## rhombohedral strontium titanium oxide (SrTiO$_3$) (R3m, no. 160), +2.25% biaxial strain in the (11-20) plane, other dimensions held
GLLB-SC results
remark: doubtful: the cells may differ in a second way, such as a distortion that only some of them made, so their differences needn't come from the stated change
theoretical E$_g$: 4.35 eV
experiment: SrTiO3 (perovskite): band gap = 3.2 eV (n-type anode, band-gap light photon energy)